DFT results

| compound | case | method | remark | result |
|---|---|---|---|---|
| amorphous In-Ga-Zn oxide (In:Ga:Zn = 4:2:3) | O atom (bonded to 1 In and 2 Zn; to 2 In and 2 Zn without the defect; 2.51 Å from the defect) at an O vacancy with one H 2.7 Å away (charge -1; as H on metal; the missing O was bonded to 1 In, 1 Ga and 1 Zn; the metals nearest to the vacant site are Zn at 1.8 Å, In at 1.8 Å, In at 2.8 Å, In at 2.9 Å and Ga at 3.1 Å) | LAK on r2SCAN geometries | such values missed their lab check; a learned potential made the glass; metals trap two of the electrons, and in HSE06 such forms are almost never as stable as charge +1 | ¹⁷O quadrupole coupling constant (C_Q) -3.04 MHz |
| amorphous indium gallium oxide with an atomic In:Ga ratio of 1:5 | O atom (bonded to 1 In and 2 Ga at 1.85 to 2.16 Å), defect-free, melt-quenched sample 6 | r2SCAN with semicore states | such values missed their lab check; a learned potential made the glass | ¹⁷O quadrupole coupling constant (C_Q) 5.50 MHz |
| amorphous gallium zinc oxide with an atomic Ga:Zn ratio of 1:2 | O atom (bonded to 2 Ga and 1 Zn; 3.92 Å from the defect) at an O vacancy holding one H (charge +1; as H on metal; the missing O was bonded to 1 Ga and 2 Zn; nearest metals Ga at 1.7 Å, Zn at 2.0 Å, Zn at 2.1 Å, Ga at 3.0 Å and Zn at 3.4 Å) | LAK on r2SCAN geometries | such values missed their lab check; a learned potential made the glass | ¹⁷O quadrupole coupling constant (C_Q) 4.13 MHz |
| amorphous indium zinc oxide with an atomic In:Zn ratio of 2:1 | O atom (bonded to 4 In; 2.58 Å from the defect) at an O vacancy holding two H (charge 0; as two H on metals; the missing O was bonded to 4 In; nearest metals In at 1.9 Å, In at 2.1 Å, In at 2.4 Å, In at 2.6 Å and In at 3.4 Å) | HSE06 on r2SCAN geometries | such values missed their lab check; a learned potential made the glass | ¹⁷O quadrupole coupling constant (C_Q) 1.92 MHz |
| amorphous indium zinc oxide with an atomic In:Zn ratio of 5:1 | O atom (bonded to 4 In; to 3 In without the defect; 3.33 Å from the defect) at an O vacancy holding two H (charge +2; as one H on metal and a hydroxyl; the missing O was bonded to 2 In and 1 Zn; nearest metals Zn at 1.9 Å, In at 2.3 Å, In at 2.5 Å, Zn at 2.7 Å and In at 3.4 Å) | r2SCAN | such values missed their lab check; a learned potential made the glass | ¹⁷O quadrupole coupling constant (C_Q) -2.21 MHz; asymmetry parameter of the nuclear quadrupole interaction 0.59 |
| amorphous indium zinc oxide with an atomic In:Zn ratio of 1:5 | O atom (bonded to 1 In and 3 Zn at 1.96 to 2.24 Å), defect-free, melt-quenched sample 6 | r2SCAN with semicore states | such values missed their lab check; a learned potential made the glass | ¹⁷O quadrupole coupling constant (C_Q) 3.53 MHz |
| amorphous indium gallium oxide with an atomic In:Ga ratio of 2:1 | O atom (bonded to 2 In and 2 Ga; 2.91 Å from the defect) at an O vacancy holding two H (charge +2; as one H on metal and a hydroxyl; the missing O was bonded to 4 In; nearest metals In at 2.1 Å, In at 2.2 Å, In at 2.5 Å, In at 2.6 Å and Ga at 3.6 Å) | LAK on r2SCAN geometries | such values missed their lab check; a learned potential made the glass | ¹⁷O quadrupole coupling constant (C_Q) 3.01 MHz |
| a-InGaZnO (In:Ga:Zn = 1:4:1) | O atom (bonded to 3 Ga at 1.85 to 1.99 Å), defect-free, melt-quenched sample 5 | r2SCAN with semicore states | such values missed their lab check; a learned potential made the glass | ¹⁷O quadrupole coupling constant (C_Q) 4.81 MHz |